## HgCa2O3 (P-3m1, no. 164)
SevenNet-0+D3(BJ) (machine-learned potential) results
enthalpy of formation: -2.19 eV/atom

## LiRuBi2O6 (R3)
SevenNet-l3i5 (machine-learned potential) results
remark: not the ground state
enthalpy of formation: -1.24 eV/atom